Calculated properties

formula  symmetry  theory  formation energy from the elements [eV per atom]
Mn₃NbO₆  P1  r2SCAN+rVV10  -2.4
SnGeSe2  R-3m  r2SCAN+rVV10  -0.3
ScMg₆In₃B₈  P6̄m2  r2SCAN  -0.3
TiH₄As₂O₉  Iba2  r2SCAN  -1.5
ScIrSn  Pnma  r2SCAN  -0.8
K2NbOBr5  P4mm  r2SCAN+rVV10  -1.6
LaAcBr₆  P6̄  r2SCAN+rVV10  -2.3
Mg₂PoBr₂  R3̄m  HSE06+D3  -1.2
ThSe  Fm3̄m  PBEsol  -1.6
BaAs₂Te₂S₂  P1̄  r2SCANh  -0.8
LiCoSeS  P3m1  r2SCAN  -0.8
Zn₂MoO₄Br₂  C2  r2SCAN+D4  -1.6
V₂BeC₂  P3̄m1  r2SCAN  -0.5
LaC₆  P6/mmm  r2SCAN  -0.1
Li3MgPt2Ge2  R3m  PBEsol  -0.6
Mo₃Re  Pmm2  r2SCAN  0.1
BaCdSb₂  I4/mmm  r2SCAN  -0.8
K2PtP2  Cmcm  r2SCAN  -0.7
Na₂Li₂Cu₄S₅  I4̄m2  r2SCAN+rVV10  -0.8
NaRh₂H₂  I4/mmm  r2SCAN  0.0
Sc₂SnB₂  R3̄m  r2SCAN  -0.7
WTeO5  P21  r2SCAN+rVV10  -1.8
LiTiRuGe  F-43m  r2SCAN  -0.5
Zr4RhCu  P4/nbm  r2SCAN  -0.4